r2SCAN+rVV10 run on pyridine adsorbed on bare Ge(111), with adatoms and rest atoms (2×2), coverage 0.60 per nm², intact finished: substrate deformation energy E_def,sub = 0.93 eV, adsorbate deformation energy = 0.04 eV, adsorbate-slab interaction energy, excluding deformation energies = -1.77 eV, E_c^nl contribution to E_ads = -0.30 eV
r2SCAN+rVV10 run on Hf(NEtMe)4 adsorbed on fluorinated bixbyite Y2O3(111), with 3.1 bridging F per nm², coverage 0.52 per nm², intact finished: substrate deformation energy E_def,sub = 0.58 eV, adsorbate deformation energy = 1.57 eV, adsorbate-slab interaction energy, excluding deformation energies = -4.37 eV, E_c^nl contribution to E_ads = -1.07 eV